DFT results

- polar o-phase (Pca21) Hf0.5Zr0.5O2 (001) film with 6 layers of metal ions and vacuum on both sides, polar axis c, Hf and Zr in alternate planes, at -3% biaxial strain, with 1 × (OH⁻ added on the positive face and H⁺ added on the negative face) per 25 Å² cell: r2SCAN+rVV10 (remark: not checked against measurements) mean bond length of oxygen with 2 cation neighbours on the positively polarised face 1.99 Å, mean Bader partial charge on oxygen atoms bridging 2 cations at the face toward which the polarization points -1.28 e, mean bond length of oxygen with 4 cation neighbours on the positively polarised face 2.18 Å, mean Bader partial charge on oxygen atoms bridging 4 cations at the face toward which the polarization points -1.35 e, average bond length of OH coordinated to 2 cations on the positively polarized surface 2.20 Å, average Bader charge of OH coordinated to 2 cations on the positively polarized surface -0.70 e
- pristine Ru(0001), C atom (bonded to 3 H and Al, and to Ru of the surface; one of 2 alike) of intact adsorbed AlMe2Cl, coverage = 0.99/nm2: r2SCAN ΔSCF on r2SCAN+rVV10 geometries (remark: not checked against measurements; at best metastable, as a reacted form is lower) C 1s core-level shift (CLS) referenced to C coordinated by 3 H and Al in the free AlMe2Cl molecule, aligned to the vacuum level by adding the adsorbate-free surface's work function -1.46 eV, initial-state part of the C 1s shift (relative to C bonded to 3 H and Al in gaseous AlMe2Cl, after adding the adsorbate-free surface's work function) 1.43 eV, final-state (screening) part of the C 1s shift (relative to C bonded to 3 H and Al in gaseous AlMe2Cl, after adding the adsorbate-free surface's work function) -2.89 eV